Simulation summary

With r²SCAN on HSE06 geometries, we obtain for a pair made of P at the Si position and the Si vacancy in 4H-SiC (P6_3mc) (4H polytype, charge 0, spin 3/2, on the hexagonal site of Si and the quasi-cubic site of Si, about Cs symmetry, nucleus: Si with 4 C at 1.83 to 1.91 Å, 1.83 Å from the atom with the most spin) a spin density integrated over the atom's Voronoi cell of 0.007 electrons.
Calculations on Al on Si's site next to interstitial Fe in diamond cubic Si (Fd-3m) (charge +1, spin 2, about Cs symmetry, nucleus: Si with 3 Si at 2.35 to 2.36 Å, 1 Al at 2.46 Å and 1 Fe at 2.80 Å, 2.8 Å from the atom with the most spin) with r²SCAN on HSE06 geometries yield a spin density integrated over the atom's Voronoi cell of 0.029 electrons.
Calculations on Hf at the Si position in β-Si3N4 (P6_3/m) (charge -1, spin 1/2, about Cs symmetry, nucleus: Si with 4 N at 1.65 to 1.75 Å, 3.06 Å from the atom with the most spin, mean of 2 alike) with HSE06 yield a spin density integrated over the atom's Voronoi cell of 0.015 electrons, a s-projected spin magnetization within the atom's PAW sphere of 0.007 electrons, a site-projected net spin of p character (PAW sphere) of 0.008 electrons and an integrated d spin density inside the atomic PAW sphere of 0.001 electrons.
With r²SCAN on HSE06 geometries, we obtain for W on Hf's site in monoclinic HfO2 (P21/c) (charge -1, spin 3/2, about C1 symmetry, nucleus: Hf with 7 O at 2.05 to 2.26 Å, 3.37 Å from the atom with the most spin) a spin density integrated over the atom's Voronoi cell of 0.008 electrons.
With PBEsol on HSE06 geometries, we obtain for a Cu interstitial defect in quartz (SiO2) (P3_221) (charge +2, spin 1/2, about C1 symmetry, nucleus: Si with 4 O at 1.57 to 1.69 Å, 2.76 Å from the atom with the most spin, the higher in isotropic coupling's size of 2 such) a spin density integrated over the atom's Voronoi cell of -0.001 electrons.